Compound; Symmetry; Functional; Remark; Total magnetic moment per atom [Bohr magnetons per atom]
GdTlS₂; No. 166; r²SCAN; -; 1.75
Fe4Sb5O13; P-1; HSE; not the ground state; 0.86
Fe₁₀CoPt; No. 2; HISS; -; 2.61
ordered MnS₀.₅Te₀.₅; No. 26; HSE; -; 2.50